compound, space group, case, theory, remark, ¹¹⁵In isotropic hyperfine constant [MHz], b(¹¹⁵In) (A∥ = a + 2b) [MHz]
monoclinic HfO2, P2_1/c, "complex formed by indium incorporated on the hafnium sublattice and nitrogen incorporated on the oxygen sublattice, charge -1, spin 1/2, on the O site with 3 Hf at a mean 2.08 Å, about C1 symmetry, nucleus: In with 1 N at 2.11 Å and 5 O at 2.11 to 2.26 Å, part of the defect, 2.11 Å from the atom with the most spin", DD-PBE0 on HSE06 geometries, this charge is never the stable one; the isotropic part lacks core polarization, -217, 3.99
bixbyite In2O3, Ia-3, "Cd on In's site, charge 0, spin 1/2, on the In site with 6 O at a mean 2.19 Å, about C2 symmetry, nucleus: In with 6 O at 2.13 to 2.24 Å, 2.24 Å from the atom with the most spin, mean of 2 alike", PBEsol on HSE06 geometries, the isotropic part lacks core polarization, -56.4, 0.26